1. Zn4HgS5 (space group R3m, rhombohedral): DFT (r2SCAN) formation energy -0.82 eV/atom
2. KYIn2I6 (space group R3, rhombohedral): DFT (r2SCAN) formation energy -1.34 eV/atom
3. LiRb2N (space group P-4m2, tetragonal): RPA@r2SCAN formation energy 0.55 eV/atom
4. Mg2Sc2Ir4B (space group I4/mmm, tetragonal): DFT (PBEsol) formation energy -0.64 eV/atom